Computed values

Formula; Symmetry; System; measured; Method; Calculated band-gap energy [eV]
Bi2S3; Pnma; -; band gap 1.3 eV (298 K); hybrid DFT (HSE06); 1.8
C14 Laves phase ZrRu₂; -; -; band gap 0 eV (C14, a metal, no gap); DFT (r2SCAN); 0.0
cubic SnTe; -; biaxial ε∥ = +2%, (110) plane; unstrained SnTe (NaCl type, Fm-3m): band gap 0.3 eV; hybrid DFT (HSE06); 0.0
Al1 As4 Ga1 In2; Fmm2; -; -; vdW-DF; 0.0